According to r2SCAN meta-GGA, the (10-10) surface plane of CoPdSn2 (P-3m1) (13.6 Å slab) (remark: doubtful: it includes the strain energy of another functional's geometry) has an E_surf of 1.17 J/m^2. At the HSE06 hybrid DFT level, the (11-20) surface plane of MgPb2Sn2S5 (R3m) (4.0 Å slab) shows an E_surf of 0.07 J/m^2. At the HSE06 hybrid DFT level, the (0 0 1) surface plane of ScGe3 (Cmcm) (7.6 Å slab) (remark: doubtful: it includes the strain energy of another functional's geometry) shows an E_surf of 1.02 J/m^2. According to HSE06 hybrid DFT, the (0 0 1) surface plane of SrMg2Pt (Cmcm) (8.1 Å slab) (remark: doubtful: it includes the strain energy of another functional's geometry) has an E_surf of 0.71 J/m^2. At the PET-MAD-S 1.6 (machine-learned potential) level, the (11-20) surface plane of Ta4SnC2P (P-6m2) (4.9 Å slab) shows an E_surf of 2.44 J/m^2. At the DFT-LDA level, the (10-10) surface plane of Al5Si (P-62m) (16.9 Å slab) shows an E_surf of 1.10 J/m^2. According to HSEsol, the (1 0 0) surface plane of Np2Ni2In (P4/mbm) (10.5 Å slab) (remark: not the ground state; doubtful: it includes the strain energy of another functional's geometry) has an E_surf of 1.28 J/m^2. At the r2SCAN meta-GGA level, the (010) surface of KHO (P21/c) (3.9 Å film) shows an E_surf of 0.24 J/m^2.